## rhombohedral ZrMnO3 (space group R-3)
r2SCAN+U results
largest atom-resolved magnetic moment: 4.23 Bohr magnetons
volume magnetization μ_0M: 0.00 T
ferromagnetic stabilization energy relative to the lowest competing magnetic order: -11 meV per magnetic atom

## YMn2O5 (space group Pbam)
r2SCAN+rVV10 results
volume per atom: 10.8 A^3/atom

## tetragonal Ru3MnTi4 (112) surface (space group P4/mmm)
DFT (r2SCAN) results
workfunction: 3.95 eV

## tetragonal AlPtMgLi (space group P4/nmm)
DFT (r2SCAN) results
volume per atom: 15.1 A^3/atom

## monoclinic Gd2CaTe4 (space group C2/m)
r2SCAN+rVV10 results
largest atom-resolved magnetic moment: 7.03 Bohr magnetons
volume magnetization μ_0M: 0.00 T
ferromagnetic stabilization energy relative to the lowest competing magnetic order: -1 meV per magnetic atom

## Ca2SiSe4 (space group Pnma), gap: HSE06, wavelength: 589, thickness: 500
r2SCAN with independent particles and HSE06's gap results
polarization anisotropy of the absorption onset: 0.11 eV
linear absorption coefficient at a wavelength of 589 nm: 0.00 per μm
theoretical maximum solar cell efficiency for a film 500 nm thick: 0.4 %
IPA optical dielectric constant: 4.78
Abbe number V_d: 17.2

## tetragonal CdCuAgSiTe4 (space group I-4), Cr_Si defect
r2SCAN+rVV10, against HSE06's band edges results
acceptor energy level E_A measured from the top of the valence band: 0.77 eV
deepest defect energy level (above the VBM or below the CBM, whichever is closer): 0.40 eV

## orthorhombic SnCuZr (space group Pnma)
r2SCAN+rVV10 results
mass density: 8.22 g/cm3
energy relative to the most stable decomposition products: -28 meV atom⁻¹
crystal binding energy relative to isolated atoms: 4.99 eV atom⁻¹
N(E_F): 0.38 per eV per atom